First-principles data

## bilayer of α-In2Se3-type Al2Te3 (fourfold side down) in AbBcA AbBcA stacking, atomic planes listed from the bottom, A/B/C for anions and a/b/c for cations
optB86b-vdW results
remark: not checked against measurements; rough, as the gap is nearly or fully closed; sensitive to the choice of valence shells
energy above the AbBcA BcCaB stacking: 99.33 meV per unit cell
interlayer distance between facing atomic planes: 4.187 Å

## otherwise adsorbate-free Si(001)-2×1 at +1.5% in-plane strain, reaction SiH2Cl* → SiH2* + Cl* (decomposition of an adsorbed fragment; the group's Cl moves to a surface Si atom that is three or more bonds from its site, and its Si atom bonds to a surface Si atom that is two bonds from its site) at the two atoms of one dimer (Si-SiH2Cl and Si-Cl), cell cross-section 2.44 nm² parallel to the surface
r2SCAN+rVV10 results
remark: the reference surface relaxed to a lower form
zero-point correction to the activation barrier: -0.02 eV

## amorphous oxide of Ga and Zn in the atomic ratio 5:1, Ga atom (bonded to 4 O at 1.83 to 1.89 Å) (the higher in coupling of 2 such), sample 3, generated by quenching, no defect introduced
DFT (r2SCAN) results
remark: such values missed their lab check; a learned potential made the glass
⁷¹Ga QCC (C_Q): 23.0 MHz
asymmetry parameter of the nuclear quadrupole interaction: 0.21

## amorphous oxide of In and Zn in the atomic ratio 1:5, O atom (bonded to 1 In and 3 Zn; 3.73 Å from the defect) at interstitial H (charge -1; as H on metal; nearest metals Zn at 1.7 Å, Zn at 1.7 Å, Zn at 1.9 Å, Zn at 3.1 Å and Zn at 3.2 Å)
HSE06 on r2SCAN geometries results
remark: such values missed their lab check; a learned potential made the glass; usually not the lowest form at this charge; the sign means little, as η is near 1
C_Q (e²qQ/h) of ¹⁷O: -0.97 MHz

## molybdenum (100) (clean starting surface, added sulfur coverage 1.3 nm⁻²), recoil ejection of Mo from the surface, Mo given 7.485 eV along the outward surface normal, 9 Mo-Mo and 1 Mo-S bonds to the rest of the surface, Δz = 1.42 Å below the highest atom, 0.79 nm² cell, 0 K, single run
r2SCAN molecular dynamics results
height gained by the molybdenum atom after 14.84 fs: 0.56 Å
height gained by the molybdenum atom after 28.18 fs: 1.00 Å
height gained by the molybdenum atom after 46.5 fs: 1.53 Å
height gained by the molybdenum atom after 67.99 fs: 2.05 Å
height gained by the molybdenum atom after 93.04 fs: 2.56 Å
height gained by the molybdenum atom after 122.77 fs: 3.04 Å

## reaction HF + SnF3(OSi(OH)3) → Si(OH)4 + SnF4 in aqueous solution, 1 molar in pure water, molecules treated as undissociated, explicit solvent omitted
ωB97M-V/C-PCM//B3LYP-D4 results
remark: checked against only a few measurements
G(products) − G(reactants) at 25 °C: -2.1 kJ mol⁻¹

## tantalum diboride (TaB2) (P6/mmm), Mo in an interstitial position
DFT (r2SCAN) results
remark: not checked against measurements; the ideal crystal is unstable in this method; it pushes an atom of B off its site
dissolution energy of Mo, referenced to bulk Mo: 9.44 eV

## the gas-phase abstraction Pt(CH3)2(CO)2 + O → Pt(CH2)(CH3)(CO)2 + OH
transition-state theory with Eckart tunneling on PBE0-D3(BJ)//ωB97X-D3(BJ) results
remark: not checked against measurements
log₁₀ of the rate coefficient in cm³ molecule⁻¹ s⁻¹ at 100 °C in the high-pressure limit: -11.1
log₁₀ of the rate coefficient in cm³ molecule⁻¹ s⁻¹ at 200 °C in the high-pressure limit: -11.2
log₁₀ of the rate coefficient in cm³ molecule⁻¹ s⁻¹ at 300 °C in the high-pressure limit: -11.3
log₁₀ of the rate coefficient in cm³ molecule⁻¹ s⁻¹ at 400 °C in the high-pressure limit: -11.3

## α-cristobalite SiO2(101) with 4.9 single silanols per nm², reaction O-AlMeCl* + H2O2 → O-AlCl(OOH)* + CH4 (co-reactant's ligand exchange; following O-H* + AlMe2Cl → O-AlMeCl* + CH4; the grafted Al is bonded to one O and one OH of the surface), 1.63 nm² cell
RPBE//r2SCAN+rVV10 results
remark: not checked against measurements
binding energy of the reactant to the surface (negative if bound): -0.37 eV
reaction energy with reactants and products at infinite separation: -1.34 eV
ΔE_rxn (separated reactants → separated products, best site found): -1.43 eV
energy of the adsorbed products relative to the separated reactants, prior to desorption: -1.20 eV
desorption energy of the gas-phase product: -0.14 eV

## amorphous In-Ga-Zn oxide (In:Ga:Zn = 3:1:1), O atom (bonded to 3 In and 1 Zn; 2.55 Å from the defect) at an O vacancy holding one H (charge +1; as H on metal; the missing O was bonded to 2 In and 2 Zn; nearest metals Zn at 1.9 Å, Zn at 1.9 Å, In at 2.1 Å, In at 2.5 Å and Zn at 3.7 Å)
DFT (r2SCAN) results
remark: such values missed their lab check; a learned potential made the glass
C_Q (e²qQ/h) of ¹⁷O: 1.80 MHz
asymmetry parameter of the nuclear quadrupole interaction: 0.50

## cubic indium(III) phosphide (F-43m), vacancy–Si complex (V_In–Si_In), charge -1, spin 1/2, about C1 symmetry, nucleus: P with 4 In at 2.56 to 2.57 Å, 4.09 Å from the atom with the most spin
hybrid DFT (HSE06) results
remark: the isotropic part lacks core polarization
isotropic ³¹P hyperfine coupling constant: 31.7 MHz
³¹P anisotropic hyperfine coupling constant b (A∥ = a + 2b): 15.2 MHz

## bilayer AlTe (GaSe type), antiparallel, AbbA CbbC, atomic planes listed from the bottom, A/B/C for anions and a/b/c for cations
optB86b-vdW results
remark: not checked against measurements
E_VBM − E_vac (top side): -5.176 eV
conduction band minimum relative to the top vacuum level: -3.733 eV

## hydroxylated bixbyite-type In2O3(111) (3.4 bridging OH nm⁻²), band of the antisymmetric Hf-Cl stretch of Cl bonded to Hf (mixed with the antisymmetric In-O stretch of O bonded to Hf and three In; the higher in wavenumber of 2 such; one mode per cell) at the reacting site after the step O-H* + HfCl4 → O-HfCl3* + HCl, cell covering 1.8 square nanometres
DFT-PBEsol results
remark: the product may have lower forms
mean length of the bonds involved in the stretch: 2.344 Å

## amorphous oxide of In and Ga in the atomic ratio 3:1, In atom (neighbours O at 2.07, 2.09, 2.27 and 2.31 Å; H at 1.80 Å; nearest metal In at 3.09 Å; 1.8 Å from the defect) at interstitial H (charge -1; as H on metal; nearest metals In at 1.8 Å, In at 2.0 Å, Ga at 2.9 Å, In at 3.1 Å and In at 3.3 Å)
HSE06 on r2SCAN geometries results
remark: such values missed their lab check, which had only other elements; a learned potential made the glass; usually not the lowest form at this charge
¹¹⁵In C_Q: -284 MHz
asymmetry parameter of the nuclear quadrupole interaction: 0.73

## a-In–Ga–Zn–O with cation ratio In:Ga:Zn = 1:1:2, Zn atom (with a share of the trapped electrons; neighbours O at 1.97 and 2.09 Å; nearest metal Ga at 2.42 Å; 1.5 Å from the defect) at an O vacancy with one H 3.4 Å away (charge -1; as H on metal; the missing O was bonded to 1 Ga and 3 Zn; the metals nearest to the vacant site are Zn at 1.5 Å, Ga at 1.6 Å, Zn at 2.8 Å, Zn at 3.3 Å and Zn at 3.4 Å)
LAK on r2SCAN geometries results
remark: such values missed their lab check; a learned potential made the glass; metals trap two of the electrons, and in HSE06 such forms are almost never as stable as charge +1
electric quadrupole interaction constant C_Q(⁶⁷Zn): 43.3 MHz
asymmetry parameter of the nuclear quadrupole interaction: 0.52

## 4H-silicon carbide, H–vacancy complex (H_i–V_C), at the h site of C, total magnetic moment 1 μ_B for q = +2 and 0 μ_B for q = +1, metastable configuration for q = +1
HISS results
remark: one charge is never the lowest (negative U); this method missed its lab check
E(2+/+) - E_VBM: 1.16 eV
E_CBM - E(2+/+): 2.52 eV